DFT results

compound & symmetry & case & theory & result \\
\hline
trigonal CTi2 & R-3m, No. 166 & - & GGA-PBEsol & density of states N(E) averaged over approximately EF ± 0.2 eV 0.606 states/eV per atom; mean magnitude of the group velocity on the Fermi surface 2.959 10⁵ m/s \\
Cu4Na2S3 & C2/m, No. 12 & ε_biax = -2.4% in the (010) plane & r²SCAN & calculated min. direct gap 0.312 eV \\
Al2Ga & C2/c, No. 15 & P = 16 GPa & RPBE & density of states N(E) averaged over approximately EF ± 0.2 eV 0.347 states/eV per atom \\
Ir2P & Fm-3m, No. 225 & - & GGA-PBE & density of states N(E) averaged over approximately EF ± 0.2 eV 0.307 states/eV per atom; mean magnitude of the group velocity on the Fermi surface 9.671 10⁵ m/s; Voigt–Reuss–Hill shear modulus 85.71 GPa; Young's modulus (Voigt–Reuss–Hill average) 233.5 GPa; C11 585.1 GPa; C12 130.8 GPa \\
Al5NbTi2 & Pmm2, No. 25 & ε_biax = -2% in the (100) plane & GGA-PBE & density of states N(E) averaged over approximately EF ± 0.2 eV 0.478 states/eV per atom; ΔE vs. the undeformed cell 8.467 meV per atom; avg. in-plane stress (+ = tension) -4.140 GPa \\
S2Se2TaW & P-6m2, No. 187 & - & rev-vdW-DF2 & density of states N(E) averaged over approximately EF ± 0.2 eV 0.480 states/eV per atom \\
Ge5Si & P3m1, No. 156 & under biaxial strain of +2% in the (0001) plane, other dimensions fixed & GFN1-xTB (tight binding) & lowest zone-center optical phonon frequency (negative if imaginary) 50.78 cm^-1 \\
MoN2W & Pmm2, No. 25 & -0.75% [010] uniaxial strain & r²SCAN & maximum first-shell W–neighbour separation r_max 2.188 Å; mean lateral strain ε_lat 0.235 % \\
AlAs2B & R3m, No. 160 & +1.5% [0001] uniaxial strain & GGA-PBE & calculated E_gap 0.30 eV \\
O2SnZn & P4mm, No. 99 & - & PBEsol+D3 & calculated min. direct gap 1.740 eV \\
Al2BaO6Ru & R32, No. 155 & - & GGA-PBEsol & ΔHf -1.99 eV per atom \\
Lu4SSe3 & Pm-3m, No. 221 & - & r²SCAN & ΔHf -1.84 eV per atom \\